DFT results

| Compound | Symmetry | System | Functional | Remark | Result |
|---|---|---|---|---|---|
| Ag5Cu | Pmmm | - | EAM (force field) | - | bulk modulus 112 GPa |
| RbLiCd3O4 | Cm | +1% uniaxial strain along [010], other dimensions held | DFT (r2SCAN) | - | energy relative to the unstrained cell 0.544 meV/atom; uniaxial stress, positive in tension 1.107 GPa |
| Ca5B3O9F | Cm | at 2 GPa | hybrid DFT (HSE06) | - | calculated smallest direct gap 6.170 eV |
| ordered Sn0.9Si0.1 | R3m | - | DFT (PBEsol) | without LO-TO splitting | highest zone-center phonon frequency 316 cm-1 |
| VMnSi2 | F-43m | - | DFT (r2SCAN) | doubtful; without LO-TO splitting | highest zone-center phonon frequency 338 cm-1 |
| Cd2PbS2Se | P1 | on the lattice of Cd2HgS2Se | DFT (PBEsol) | - | lowest optical phonon at the zone centre (negative if imaginary) 33.50 cm⁻¹ |
| CaY2F8 | C2/m | - | DFT (LDA) | doubtful: it relaxed to a cell whose proportions differ from the given one's by over 8% | formation energy -4.26 eV/atom |
| Pd5Zn | P-62m | - | DFT (r2SCAN) | - | lattice constant a 4.751 Å; lattice constant c 4.511 Å; density 11.25 g/cm³; mean distance to the nearest neighbour 2.727 Å |
| Zr6AlO | R-3 | - | mBEEF | - | density of states within about 0.2 eV of the Fermi level 0.831 states/eV per atom |
| LaMg | Cmcm | - | DFT (PBEsol) | - | lowest optical phonon at the zone centre (negative if imaginary) -45.29 cm⁻¹ |
| PrAuSn | P63mc | on the lattice of PrAuGe | PBEsol+SOC | - | net magnetic moment 0.68 μB/atom |
| Y2Sc2CSb2 | I4/mmm | - | PET-OMAD-S (machine-learned potential) | - | bulk modulus 76 GPa |
| YScIn2N4 | P2/m | +2.4% biaxial strain in the (001) plane, other dimensions held | TM | - | energy relative to the unstrained cell 17.91 meV/atom; mean in-plane stress, positive in tension 9.345 GPa |
| NiAg4Sn | C2/m | - | r2SCAN+rVV10 | - | formation energy 0.11 eV/atom |
| KHS | P2_1/m | +2.4% biaxial strain in the (001) plane, other dimensions held | DFT (PBEsol) | - | static dielectric constant 7.4 |
| Zn3SnTe4 | I-42m | - | DFT (LDA) | - | formation energy -0.21 eV/atom |
| Rb2KTeH | P4/mmm | - | SCAN | - | calculated smallest direct gap 3.127 eV |
| MnCo2Ge | Fm-3m | +1.6% uniaxial strain along [111] | hybrid DFT (HSE06) | without LO-TO splitting | highest zone-center phonon frequency 279 cm-1 |
| NbRh2Cu | P4/mmm | - | DFT (r2SCAN) | - | phonon-limited resistivity at 300 K 12.2 μΩ cm |
| YNbO4 | P2/c | - | SOGGA11 | - | formation energy -2.82 eV/atom |
| SbAlB2P4 | Pm | on the lattice of GaAlB2P4 | DFT (r2SCAN) | without LO-TO splitting | highest zone-center phonon frequency 723 cm-1 |
| Cd5ZnS3Se3 | R3 | - | r2SCAN+rVV10+SOC | - | volume 25.5 Å³/atom |
| MgCd2Zn3Se6 | P3m1 | - | r2SCAN+D3(BJ)-ATM | - | mean electron effective mass 0.13 m_e |
| Ba2NiPt2 | P-3m1 | - | LAK | doubtful: it includes the strain energy of another functional's geometry | formation energy -0.50 eV/atom |